Calculations on the reaction Br* + H* → HBr(g) (recombinative desorption) at two neighbouring top atoms (Si-Br and Si-H) on otherwise H-covered Si(111) (1.15 nm² cell) with r2SCAN+rVV10 (remark: its k-points omit Γ, so the gap may be too wide) yield a calculated thin-slab band gap including surface states before the reaction of 1.26 eV and a calculated thin-slab band gap with surface states for the product surface after any gaseous product has desorbed of 1.05 eV.
With HSE06-D3(BJ)//r2SCAN+rVV10, we obtain for the etch step (*N)2(*NH)Ti(NH2) + HF(g) → (*N)2(*NH)TiF + NH3(g) (HF replacing NH2; Ti in place of the reacting Si atom) on β-Si₃N₄(0001) slab capped with 6.0 NH₂/nm² and 6.0 NH/nm² (1.50 nm² slab model) (remark: the saddle covers only a later part of the step) a calculated thin-slab energy gap at the reaction saddle point, taking surface states into account of 3.79 eV.
Calculations on the reaction Si-O-H* + AlMe3 → Si-O-AlMe2* + CH4 (next cycle's ligand exchange; following O-H* + SiCl4 → O-SiCl3* + HCl and then O-SiCl3* + H2O → O-SiCl2(OH)* + HCl and then O-SiCl2(OH)* + H2O → O-SiCl(OH)2* + HCl and then O-SiCl(OH)2* + H2O → O-Si(OH)3* + HCl; the grafted Si is bonded to one O of the surface) on α-cristobalite SiO₂(101) surface with 4.9 single silanol groups/nm² (lateral cell size 1.63 nm²) with HSE06-D3(BJ)//r2SCAN+rVV10 yield a calculated thin-slab band gap including surface states before the reaction of 7.65 eV, an E_HOMO − E_vac of the slab before the reaction step of -8.90 eV, an E_LUMO of the slab vs. vacuum (before the step) of -1.25 eV, a calculated E_LUMO − E_HOMO of the thin slab in the TS configuration (surface states counted) of 5.80 eV, a calculated thin-slab band gap with surface states for the product surface after any gaseous product has desorbed of 5.72 eV and an energy of the slab's highest occupied state with respect to vacuum after reaction and desorption of any gaseous byproduct of -7.26 eV.
With r2SCAN+rVV10, we obtain for the reaction NH3(g) + C2H5* → NH2* + C2H6(g) (exchange with a surface group; the molecule's H atom bonds to the surface group's C atom, and the rest of the molecule stays on the surface) at a surface Al atom on otherwise clean AlN(101̄0) surface (an adjacent nitrogen terminated by hydrogen, lateral cell area 1.23 nm²) (remark: its k-points omit Γ, so the gap may be too wide) a calculated thin-slab band gap including surface states before the reaction of 3.32 eV, a calculated E_LUMO − E_HOMO of the thin slab in the TS configuration (surface states counted) of 2.96 eV and a calculated thin-slab band gap with surface states for the product surface after any gaseous product has desorbed of 3.08 eV.
Calculations on the reaction ZrCl4 → ZrCl3* + Cl* (dissociative adsorption) on bare anatase TiO2(101) (1.16 nm² cell) with HSE06-D3(BJ)//r2SCAN+rVV10 yield a calculated thin-slab band gap including surface states before the reaction of 4.04 eV, an E_HOMO − E_vac of the slab before the reaction step of -8.58 eV, an E_LUMO of the slab vs. vacuum (before the step) of -4.54 eV, a calculated E_LUMO − E_HOMO of the thin slab in the TS configuration (surface states counted) of 3.58 eV and a calculated thin-slab Eg including surface states in the adsorbed-product state of 3.52 eV.
Calculations on the etch step (*N)(*O)2SiF + HF(g) → (*N)(*O)SiF2 + *OH (HF breaking the Si-O back bond) on amorphous Si₂N₂O terminated with 1.7 NH₂, 3.4 OH and 3.4 NH groups per nm² (initial Si coordination: F 1.59, O 1.62, O 1.62, N 1.70 Å, 1.62 Å bond broken, cell area 1.18 nm²) with HSE06-D3(BJ)//r2SCAN+rVV10 (remark: its edge-sharing tetrahedra may be unusually reactive; one patch of a glass that a learned potential made; one site of one small amorphous model; the surface is metastable, as it has a lower form) yield a calculated Eg of the thin slab with adsorbed products, surface states included of 5.28 eV.
With HSE06-D3(BJ)//r2SCAN+rVV10, we obtain for the etch step (*Ge)(*GeH)(*Si)SiH + F2(g) → (*Ge)(*GeH)SiHF + *SiF (F2 breaking the Si-Si back bond) on H/Si₀.₅Ge₀.₅(100)-(2×1) at a coverage of one H on each dimer atom (Si site with initial bond lengths Si–H 1.49 Å, Si–Si 2.36 Å, Si–Ge 2.40 and 2.45 Å, cleavage of the 2.36 Å bond, 1.22 nm² surface cell) (remark: its k-points omit Γ, so the gap may be too wide; one random arrangement of the alloy) a calculated band gap of the thin slab before the reaction step, including surface states of 2.07 eV, an E_HOMO − E_vac of the slab before reaction of -5.26 eV, an energy of the lowest unoccupied state of the initial slab, referenced to vacuum of -3.19 eV, a calculated electronic band gap of the thin slab model at the end of the step, including surface states, with any evolved gas removed of 2.15 eV, a slab HOMO energy vs. vacuum after reaction, with any gas-phase product removed of -5.56 eV and an E_LUMO of the reacted slab (E_vac = 0, any gas product removed) of -3.41 eV.
Calculations on the reaction O-H* + Si2Cl6 → O-Si(SiCl3)Cl2* + HCl (first ligand exchange; SiCl3 = trichlorosilyl) on hydroxylated monoclinic ZrO₂ (1̄11) with terminal OH, bridging OH and H₂O densities of 2.3, 2.3 and 2.3 nm⁻² respectively (lateral cell size 1.33 nm²) with r2SCAN+rVV10 (remark: other bonds change too) yield a calculated thin-slab band gap with surface states for the product surface after any gaseous product has desorbed of 4.45 eV.
With HSE06-D3(BJ)//r2SCAN+rVV10, we obtain for the etch step (*Ge)2(*GeH)GeCl + HCl(g) → (*Ge)(*GeH)GeCl2 + *GeH (HCl breaking the Ge-Ge back bond) on dimerized Ge(100)-(2×1) with one terminal Ge-H bond per dimer atom (1.28 nm² slab model) (remark: its k-points omit Γ, so the gap may be too wide) a calculated band gap of the thin slab before the reaction step, including surface states of 1.76 eV, an E_HOMO − E_vac of the slab before reaction of -5.42 eV, an energy of the lowest unoccupied state of the initial slab, referenced to vacuum of -3.66 eV, a calculated thin-slab energy gap at the reaction saddle point, taking surface states into account of 1.70 eV and a calculated Eg of the thin slab with adsorbed products, surface states included of 1.76 eV.
With HSE06-D3(BJ)//r2SCAN+rVV10, we obtain for the reaction O-H* + Ti(NMe2)4 → O-Ti(NMe2)3* + HNMe2 (first ligand exchange) on hydroxylated MgO(111), with 13.1 bridging OH per nm² (lateral cell size 0.91 nm²) (remark: crowded by its periodic images) a calculated E_LUMO − E_HOMO of the thin slab in the TS configuration (surface states counted) of 2.94 eV.
With HSE06-D3(BJ)//r2SCAN+rVV10, we obtain for the reaction O-H* + GeCl4 → O-GeCl3* + HCl (first ligand exchange) on hydroxylated α-Al₂O₃ (0001) with a bridging OH density of 15.3 nm⁻² (lateral cell size 1.37 nm²) a calculated thin-slab band gap including surface states before the reaction of 5.66 eV, an E_HOMO − E_vac of the slab before the reaction step of -6.32 eV, an E_LUMO of the slab vs. vacuum (before the step) of -0.67 eV, a calculated thin-slab band gap with surface states for the product surface after any gaseous product has desorbed of 4.50 eV, an energy of the slab's highest occupied state with respect to vacuum after reaction and desorption of any gaseous byproduct of -6.87 eV and a post-reaction slab LUMO (vs. vacuum, any volatile product removed) of -2.37 eV.
With HSE06-D3(BJ)//r2SCAN+rVV10, we obtain for the etch step *YF2 + HF(g) → *YF2-F + H (on 1 O) (HF splitting its H-F bond) on fluorine-modified bixbyite Y₂O₃(111) with bridging fluorine at an areal density of 3.1 atoms/nm² (1.94 nm² slab model) (remark: the product has a lower form) a calculated Eg of the thin slab with adsorbed products, surface states included of 5.17 eV.
With HSE06-D3(BJ)//r2SCAN+rVV10, we obtain for the reaction O-H* + Ge2H6 → O-GeH3* + GeH4 (first ligand exchange; GeH3 = germyl) on hydroxylated m-HfO₂(1̄11) slab carrying 2.3 terminal OH and 2.3 bridging OH groups per square nanometre (lateral cell size 1.31 nm²) a calculated thin-slab band gap including surface states before the reaction of 5.93 eV, an E_HOMO − E_vac of the slab before the reaction step of -7.75 eV, an E_LUMO of the slab vs. vacuum (before the step) of -1.82 eV, a calculated thin-slab band gap with surface states for the product surface after any gaseous product has desorbed of 5.79 eV, an energy of the slab's highest occupied state with respect to vacuum after reaction and desorption of any gaseous byproduct of -7.49 eV and a post-reaction slab LUMO (vs. vacuum, any volatile product removed) of -1.70 eV.